- BiTiRuO6 (P312): r2SCAN largest spin moment within a sphere 1.54 μB
- Ti2FeCoIr2Ga2 (P-4m2): r2SCAN largest spin moment within a sphere 1.44 μB